First-principles data

At the PBEsol level, tetragonal WPt4Ag3 (No. 139) shows a mean atomic volume of 15.6 Å³/atom.
At the HSE06 level, rhombohedral HfNb3C3Si (No. 160) shows a heat of formation of -0.70 eV atom⁻¹.
According to optB88-vdW, tetragonal Ca2Ir4ZnGa3 (No. 115) (remark: doubtful: it includes the strain energy of another functional's geometry) has a heat of formation of -0.57 eV atom⁻¹.
According to r²SCAN, trigonal TiMoSi2C4 (No. 156) (remark: doubtful: it includes the strain energy of another functional's geometry) has a heat of formation of -0.08 eV atom⁻¹.